At the r2SCAN on r2SCAN+rVV10 geometries level, the reaction Si-O + NH3 → Si-NH2 + H-O of one molecule with one Si-O bond in amorphous SiOₓ with x = 1.5 (modelled as Si44O66) (at the bond with the lowest transition state found) (remark: barely checked against measurements; the glass is a bond-switching model; probably about 0.2 eV too low, to judge by coupled cluster on molecules) shows an activation barrier (from the molecule's lowest state beside the bond) of 1.04 eV. According to RPBE//r2SCAN+rVV10, the reaction NH2* → NH* + H* (decomposition of an adsorbed fragment; the group's H moves to a surface Si atom that is two bonds from its site, and its N atom bonds to a surface Si atom that is bonded to its site) at the two atoms of one dimer (Si-NH2 and Si-H) on otherwise adsorbate-free Si(001)-(2×1) (2.36 nm² supercell) (remark: r2SCAN+rVV10 missed its lab check on barriers; a spin crossing wasn't calculated; its electronic state is in doubt) has an activation barrier of 2.04 eV and a reverse barrier of 1.18 eV. At the RPBE//r2SCAN+rVV10 level, the reaction Mg(C5H5)2(g) → MgC5H5* + C5H5* (dissociative adsorption; MgC5H5 goes to the Ga atom and C5H5 to the N atom) at two bonded surface atoms (bare Ga and bare N) on clean GaN(11-20) (1.14 nm² cell) (remark: r2SCAN+rVV10 missed its lab check on barriers; a higher saddle may lie on the way; a lower path may exist; crowded by its periodic images; one fragment hasn't reached its own site; the saddle covers only a later part of the step; the saddle covers only part of the step) shows an activation barrier (largest rise from a minimum to a saddle) of 1.23 eV and a reverse barrier (largest rise from a minimum to a saddle) of 0.81 eV. At the rev-vdW-DF2//r2SCAN+rVV10 level, the etch step (*N)3SiF + HF(g) + HF(g) → (*N)2SiF2 + *NH + HF(g) (HF breaking the Si-N back bond, with a second HF as the proton's relay) on Si3N4 (amorphous, surface NH2: 4.3 nm⁻², surface NH: 4.3 nm⁻²) (at the silicon atom that originally has one 1.60 Å Si-F bond and 1.73, 1.76 and 1.78 Å Si-N bonds, losing the 1.78 Å bond, 1.16 nm² per cell) (remark: r2SCAN+rVV10 missed its lab check on barriers; a higher saddle may lie on the way; a proton is already shared or passed in the adsorbed state; its edge-sharing tetrahedra may be unusually reactive; one patch of a glass that a learned potential made; one site of one small amorphous model; the surface is metastable, as it has a lower form) shows an activation barrier (from the adsorbed state) of 0.81 eV. According to rev-vdW-DF2//r2SCAN+rVV10, the reaction O-TaCl4* + AlHMe2 → O-TaHCl3* + AlMe2Cl (ligand swap with a co-reactant; following O-H* + TaCl5 → O-TaCl4* + HCl; the grafted Ta is bonded to one O and one OH of the surface) on α-cristobalite SiO2(101) surface with a single-silanol density of 4.9 nm⁻² (1.63 nm² supercell) (remark: not checked against measurements; the saddle may be that of another motion) has an activation barrier (from the adsorbed state) of 0.53 eV, a transition-state energy (relative to the separated reactants) of -0.71 eV, a reverse barrier (from the adsorbed products) of 0.74 eV and an overall barrier (largest rise from any state to a later one, desorption included) of 1.17 eV. At the HSE06-D3(BJ)//r2SCAN+rVV10 level, the reaction O-H* + AlMe2(OiPr) → O-AlMe(OiPr)* + CH4 (first ligand exchange) on hydroxylated wurtzite ZnO(10-10) with 3.0 terminal OH, 3.0 bridging OH and 3.0 H2O per nm² (1.34 nm² supercell) (remark: r2SCAN+rVV10 missed its lab check on barriers) shows an activation barrier (from the adsorbed state) of 0.91 eV, a transition-state energy (relative to the separated reactants) of -1.26 eV and a reverse barrier (from the adsorbed products) of 0.82 eV. According to RPBE//r2SCAN+rVV10, the reaction SiCl2(g) + H* → SiHCl2* (insertion in a surface bond) at a surface Si atom on H-covered 3C-SiC(001)-2×1 (1.52 nm² cell) (remark: not checked against measurements) has an activation barrier (from the adsorbed state) of 0.68 eV, a transition-state energy (relative to the separated reactants) of 0.88 eV, a reverse barrier of 1.65 eV and an overall barrier (largest rise from any state to a later one) of 0.88 eV. According to r2SCAN+rVV10, the reaction SiH3* → SiH2* + H* (further dissociation; following SiH3(NiPr2) → SiH3* + NiPr2*; the grafted Si is bonded to one Ge of the surface) on bare Ge(100), with buckled dimers (p(2×2)) (1.28 nm² supercell) (remark: not checked against measurements; a lower path may exist; a spin crossing wasn't calculated; a structure isn't fully relaxed) has an activation barrier of 1.36 eV.